Computed values

RbBS3 (space group P21/c) | r2SCAN meta-GGA | C46: -0.5 GPa